| Crystal | Space group | Functional | α at 589 nm (direct transitions only) [per μm] | Ideal solar conversion efficiency of a 0.5 micron thick PV cell without phonon-assisted absorption [%] |
|---|---|---|---|---|
| MgTiRhAl | F-43m | r2SCAN shifted to the HSE06 gap | 60 | 13.3 |
| ordered CsHg0.5Cd0.5Cl3 | Fm-3m | r2SCAN+rVV10 shifted to the HSE06 gap | 0.00 | 4.3 |
| Fr2UI6 | Fm-3m | r2SCAN+U shifted to the HSE06 gap | 0.00 | 7.2 |
| Cs2PbGeCl6 | Fm-3m | r2SCAN+rVV10 shifted to the HSE06 gap | 2.9 | 22.7 |
| Ba2NbWO6 | Fm-3m | r2SCAN+U shifted to the HSE06 gap | 46 | 2.3 |
| ZnCo2Se4 | Fd-3m | r2SCAN shifted to the HSE06 gap | 9.8 | 11.0 |
| Rb2BiNpO6 | Fm-3m | r2SCAN shifted to the HSE06 gap | 0.00 | 1.9 |
| Tl2BiNpO6 | Fm-3m | r2SCAN shifted to the HSE06 gap + SOC | 8.1 | 23.8 |
| cubic vacancy-ordered double perovskite Rb2SnI6 | - | r2SCAN+rVV10 shifted to the HSE06 gap | 7.7 | 13.4 |
| LiGaSi | F-43m | r2SCAN shifted to the HSE06 gap | 0.00 | 2.6 |
| Sr4SiAs4 | P-43n | r2SCAN+rVV10 shifted to the HSE06 gap | 4.4 | 23.0 |
| half-Heusler TiRhSb | F-43m | r2SCAN shifted to the HSE06 gap | 0.00 | 8.0 |